Computed values

Q: What does r²SCAN + SOC give for FeOF [P21/c]?
A: The magnetic anisotropy constant is 0.53 MJ/m³ and the magnetic anisotropy energy is 0.11 meV per magnetic atom.

Task: estimate the r²SCAN+rVV10 result for triclinic GeSeTe [#1].
Answer: rms displacement along one axis at 298 K (Ge) 0.125 Å, rms displacement along one axis at 298 K (Te) 0.137 Å and rms displacement along one axis at 298 K (Se) 0.146 Å

Q: What does r²SCAN with HSE06 band edges give for a vacant Te site (Va_Te) in gamma-tellurium dioxide [#19] (at the chemical potential limit most favorable to the defect)?
A: The formation energy with Fermi level at valence band top (charge +2) is 3.53 eV.

Task: estimate the r²SCAN + SOC result for Fe6CoPt [R-3m].
Answer: magnetic anisotropy constant -1.83 MJ/m³ and magnetic anisotropy energy -0.16 meV per magnetic atom

Q: What does r2SCAN give for hexagonal BaPd3Sn2 [#191]?
A: The daylight through a 10 nm film is 33 %.

Q: What does r²SCAN + SOC give for mobile electrons in orthorhombic molybdenum digermanide (remark: The undoped crystal's own electrons and holes change the coefficient by 10 μV/K or more up to 10²⁰ per cm³ at 300 K, up to 10²⁰ at 600 K and up to 10²¹ at 900 K, and the second set's often at heavier doping and lower temperature too. Those values, of which some even have their sign reversed, hang on the overlap, and on giving electrons and holes the same relaxation time)?
A: The Seebeck coefficient at 600 K (doping 1e+19 per cm³) is 1 μV/K and the Seebeck coefficient at 600 K (doping 1e+20 per cm³) is -4 μV/K.

Q: What does r²SCAN + SOC give for Co4RhAl5 [P4/mmm]?
A: The magnetic anisotropy constant is -0.067 MJ/m³ and the magnetic anisotropy energy is -0.012 meV per magnetic atom.

Q: What does HSE06 + SOC give for orthorhombic bismuth oxysulfide [#58]?
A: The undoped carriers of each sign (600 K) is 2.9e+14 per cm³.